Compound  Case  Method  Remark  gas-phase electronic energy component of the Gibbs free energy of activation at 25 °C [kJ mol⁻¹]  Implicit solvation contribution to the free energy barrier at 25 °C [kJ mol⁻¹]  Zero-point correction to the Gibbs free energy barrier at 25 °C [kJ mol⁻¹]  Thermal enthalpy part of the Gibbs energy barrier at 25 °C [kJ mol⁻¹]  ΔG‡ − ΔH‡ at 25 °C (entropic term, −TΔS‡) [kJ mol⁻¹]
H$_3$PO$_4$-assisted hydrolysis of the Si–N bond in the silicon nitride cluster model Si(NHSiH$_3$)(NH$_2$)$_2$-NHSiH$_3$ in aqueous solution  3 further explicit waters, etchant at 1 mol/L, associative path  ωB97M-V/SMD//B3LYP-D4  this method missed its lab check; probably overstates the barrier, as another protonated group would leave first; ωB97M-V's Si-N barriers are far below those from measured etch rates  148.5  -126.6  7.5  -3.3  9.0
the aqueous cleavage of the Ge-Ge bond of GeH2(GeH3)-GeH3 (a cluster model of germanium) by OH⁻  3 further explicit waters, etchant at 1 mol/L, direct path with no adduct  ωB97M-V/SMD//B3LYP-D4  this method missed its lab check; ωB97M-V's barriers for Ge and SiGe are far above those from measured etch rates  -3.1  67.0  -3.7  -0.6  51.0
reaction GeHF$_2$-GeH$_3$ + HF$_2$⁻ (Ge-Ge cleavage, aqueous, Ge cluster model)  3 further explicit waters, etchant at 1 mol/L, associative path  ωB97M-V/SMD//B3LYP-D4  this method missed its lab check; B3LYP-D4 and ωB97M-V disagree, so the saddle may be misplaced; ωB97M-V's barriers for Ge and SiGe are far above those from measured etch rates  22.5  47.7  7.7  -1.1  57.0
aqueous cleavage of the Si-H bond of Si-H at a corner of a ten-atom cage cut from silicon and capped with H, as on a (111) face (a cluster model of silicon) by HF2⁻  3 further explicit waters, etchant at 1 mol/L, associative path  ωB97M-V/SMD//B3LYP-D4  this method missed its lab check  9.3  67.2  -3.8  4.1  46.7
Ga–O bond cleavage in Ga(OH)F(H$_2$O)-OGa(OH)$_2$(H$_2$O) (a cluster model of Ga$_2$O$_3$) by H$_2$O$_2$ in aqueous solution with the reagent's O–O bond left intact  3 further explicit waters, etchant at 1 mol/L, a path on which the metal first binds the new group  ωB97M-V/SMD//B3LYP-D4  this method missed its lab check; the metal has fewer neighbors than in many solids, so may react far more easily than its film; the metal may hold too few waters; ωB97M-V's barriers on metals are below measured ones; forms with a further bridge, which can be much lower, were left out  80.9  -22.6  -9.7  -0.6  0.0
combined attack of HF and H$_3$O⁺ on a Ga(OH)$_2$(H$_2$O)-NHGa(OH)$_2$(H$_2$O) cluster representing GaN with Ga–N bond rupture in aqueous medium  3 further explicit waters, etchant at 1 mol/L, its parts already together, a path on which the metal first binds the new group  ωB97M-V/SMD//B3LYP-D4  this method missed its lab check; the metal has fewer neighbors than in many solids, so may react far more easily than its film; the metal may hold too few waters; ωB97M-V's barriers on metals are below measured ones; forms with a further bridge, which can be much lower, were left out  108.3  -19.8  -9.3  0.7  -2.6
F⁻ attack in aqueous solution that breaks the Si–Si bond of SiHF-Si on a (100)-type edge of a ten-atom silicon cage passivated with hydrogen  3 further explicit waters, etchant at 1 mol/L, associative path  ωB97M-V/SMD//B3LYP-D4  this method missed its lab check; B3LYP-D4 and ωB97M-V disagree, so the saddle may be misplaced  -128.5  114.0  -0.4  -3.6  65.4
ring opening of Si(OH)$_2$O(SiH$_2$O) (a cluster model for strained SiO$_2$) by H$_3$PO$_4$ in water at the Si–O bond of Si(OH)$_2$-O  3 further explicit waters, etchant at 1 mol/L, associative path  ωB97M-V/SMD//B3LYP-D4  this method missed its lab check  87.1  -60.3  -3.1  -1.3  3.2
the aqueous cleavage of the Sn-O bond of Sn(CH3)(OH)2-OSn(OH)2CH3 (a cluster model of a tin-oxo resist) by H2O2 (keeping its O-O bond)  3 further explicit waters, etchant at 1 mol/L, a path on which the metal first binds the new group  ωB97M-V/SMD//B3LYP-D4  this method missed its lab check; the metal has fewer neighbors than in many solids, so may react far more easily than its film; the metal may hold too few waters; ωB97M-V's barriers on metals are below measured ones; forms with a further bridge, which can be much lower, were left out  84.9  -40.6  -17.6  -2.9  5.6
the aqueous cleavage of the Si-N bond of Si(OSiH3)3-NHSiH3 (a cluster model of silicon oxynitride) by OH⁻  3 further explicit waters, etchant at 1 mol/L, associative path  ωB97M-V/SMD//B3LYP-D4  this method missed its lab check; ωB97M-V's Si-N barriers are far below those from measured etch rates  -122.3  80.9  16.2  -5.8  71.0
reaction of NH$_2$OH, via its O atom, with the SiO$_2$ cluster model Si(OH)$_3$-OSiH$_3$ that breaks the Si–O bond in aqueous solution  3 further explicit waters, etchant at 1 mol/L, associative path  ωB97M-V/SMD//B3LYP-D4  this method missed its lab check  -10.7  26.8  12.2  -4.1  62.6
the aqueous cleavage of the Si-Si bond of Si(OH)3-SiH3 (a cluster model of silicon) by water  1 further explicit water, in pure water, associative path  ωB97M-V/SMD//B3LYP-D4  this method missed its lab check  157.8  -80.2  0.0  -2.2  37.1
the aqueous cleavage of the Ge-Si bond of GeF3-SiH3 (a cluster model of SiGe) by water  3 further explicit waters, in pure water, associative path  ωB97M-V/SMD//B3LYP-D4  this method missed its lab check; ωB97M-V's barriers for Ge and SiGe are far above those from measured etch rates  185.6  -35.9  -5.6  -1.0  47.4
hydrolysis by H2O(l) of the Si–O linkage in phosphosilicate glass modeled as the SiF$_3$-OPO(OH)$_2$ cluster  3 further explicit waters, in pure water, associative path  ωB97M-V/SMD//B3LYP-D4  this method missed its lab check  -52.7  71.4  -4.3  -0.6  2.1
aqueous cleavage of the Si-Si bond of SiH2(OH)-SiH2PH2 (a cluster model of phosphorus-doped silicon) by HF  3 further explicit waters, etchant at 1 mol/L, associative path  ωB97M-V/SMD//B3LYP-D4  this method missed its lab check  44.0  -16.6  7.2  -0.4  48.9
aqueous cleavage of the Si-O bond of Si(OSiH3)2(CH3)-OSiH3 (a cluster model of a low-k organosilicate) by HO2⁻ (keeping its O-O bond)  3 further explicit waters, etchant at 1 mol/L, associative path  ωB97M-V/SMD//B3LYP-D4  this method missed its lab check  -84.9  74.6  9.5  -2.6  61.0
the aqueous oxidation of the Ge-Si bond of Ge(SiH3)(OH)2-SiH3 (a cluster model of SiGe) by HO2⁻  no further explicit waters, etchant at 1 mol/L, multistep oxidation  ωB97M-V/SMD//B3LYP-D4  this method missed its lab check; with so few waters the separated reactants lie too high, so the etchant seems too reactive; ωB97M-V's barriers for Ge and SiGe are far above those from measured etch rates  67.3  -19.3  -8.2  2.4  -5.3
the aqueous cleavage of the Si-N bond of Si(OH)2-NH in the ring Si(OH)2NH(SiH2NH)2 (a cluster model of silicon nitride) by HF with H3O⁺  3 further explicit waters, etchant at 1 mol/L, its parts already together, associative path  ωB97M-V/SMD//B3LYP-D4  this method missed its lab check; ωB97M-V's Si-N barriers are far below those from measured etch rates  -127.5  79.3  14.7  0.2  54.5
Ge-Ge bond cleavage by HF in the germanium cluster model GeH$_2$(OH)-GeH$_3$ in water  3 further explicit waters, etchant at 1 mol/L, associative path  ωB97M-V/SMD//B3LYP-D4  this method missed its lab check; ωB97M-V's barriers for Ge and SiGe are far above those from measured etch rates  139.6  -45.7  -0.4  0.8  46.6
the aqueous cleavage of the Si-N bond of Si(NH2)3-NHSiH3 (a cluster model of silicon nitride) by HO2⁻ (keeping its O-O bond)  3 further explicit waters, etchant at 1 mol/L, associative path  ωB97M-V/SMD//B3LYP-D4  this method missed its lab check; ωB97M-V's Si-N barriers are far below those from measured etch rates  -24.7  20.0  8.5  -5.9  64.8
aqueous cleavage of the Si-O bond of Si(CH(CH3)2)(OH)2-OSiH3 (a cluster model of a low-k film or a silane's monolayer) by HF2⁻  3 further explicit waters, etchant at 1 mol/L, associative path  ωB97M-V/SMD//B3LYP-D4  this method missed its lab check  -110.5  94.5  17.9  -5.0  65.6
Si–H bond-breaking reaction of Si(SiH$_3$)$_3$–H, a cluster model for Si, with F⁻(aq)  3 further explicit waters, etchant at 1 mol/L, direct path with no adduct  ωB97M-V/SMD//B3LYP-D4  this method missed its lab check  61.4  22.2  -6.1  1.9  50.3
Si–N scission reaction between F⁻ and a water-solvated silicon nitride cluster (Si(NH$_2$)$_3$-NHSi(NH$_2$)$_3$)  3 further explicit waters, etchant at 1 mol/L, associative path  ωB97M-V/SMD//B3LYP-D4  this method missed its lab check; ωB97M-V's Si-N barriers are far below those from measured etch rates  -44.4  41.9  12.5  -9.7  77.1
aqueous Si(NHSiH$_3$)$_2$(OH)-OSiH$_3$ + HF reaction (Si–O cleavage, silicon oxynitride cluster model)  3 further explicit waters, etchant at 1 mol/L, associative path  ωB97M-V/SMD//B3LYP-D4  this method missed its lab check  3.8  -15.9  7.6  -3.2  60.4